{"compound": "Hf3Nb gate on amorphous ZrO2", "method": "r2SCAN", "remark": "a learned potential made the glass", "vacuum work function of the separated metal slab [eV]": 3.565, "rigid work of separation [J/m²]": 4.293}
{"compound": "crystalline Hf3NbN4 gate on amorphous HfO2, interfacial oxygen 4.5 nm⁻²", "method": "r2SCAN", "remark": "a learned potential made the glass", "vacuum work function of the separated metal slab [eV]": 5.683}
{"compound": "largely disordered CaCr gate on amorphous Al2O3", "method": "r2SCAN", "remark": "a learned potential made the glass", "vacuum work function of the separated metal slab [eV]": 2.816, "rigid work of separation [J/m²]": 3.610}
{"compound": "Cd gate on amorphous ZrO2", "method": "r2SCAN", "remark": "a learned potential made the glass", "vacuum work function of the separated metal slab [eV]": 3.859, "rigid work of separation [J/m²]": 0.419}
{"compound": "crystalline NbPt on amorphous Al2O3 with 7 O/nm² between them", "method": "r2SCAN", "remark": "a learned potential made the glass", "vacuum work function of the separated metal slab [eV]": 5.237, "rigid work of separation [J/m²]": 2.880}
{"compound": "Ta3In gate on amorphous Al2O3", "method": "r2SCAN", "remark": "a learned potential made the glass", "vacuum work function of the separated metal slab [eV]": 4.160, "rigid work of separation [J/m²]": 1.075}
{"compound": "crystalline MoZrC2 on amorphous HfO2", "method": "r2SCAN", "remark": "a learned potential made the glass", "vacuum work function of the separated metal slab [eV]": 3.436, "rigid work of separation [J/m²]": 1.706}
{"compound": "CoZr gate on amorphous HfO2", "method": "r2SCAN", "remark": "a learned potential made the glass", "vacuum work function of the separated metal slab [eV]": 3.365, "rigid work of separation [J/m²]": 3.403}
{"compound": "Lu3Au gate on amorphous HfO2", "method": "r2SCAN", "remark": "a learned potential made the glass", "vacuum work function of the separated metal slab [eV]": 3.174, "rigid work of separation [J/m²]": 3.842}
{"compound": "crystalline Hf3NbC4 gate on amorphous Al2O3, interfacial oxygen 7 nm⁻²", "method": "r2SCAN", "remark": "a learned potential made the glass", "vacuum work function of the separated metal slab [eV]": 4.983}
{"compound": "crystalline MoTa gate on amorphous Al2O3, interfacial oxygen 2 nm⁻²", "method": "r2SCAN", "remark": "a learned potential made the glass", "vacuum work function of the separated metal slab [eV]": 4.776, "rigid work of separation [J/m²]": 2.287}
{"compound": "TcZr gate on amorphous HfO2", "method": "r2SCAN", "remark": "a learned potential made the glass", "vacuum work function of the separated metal slab [eV]": 3.503, "rigid work of separation [J/m²]": 3.214}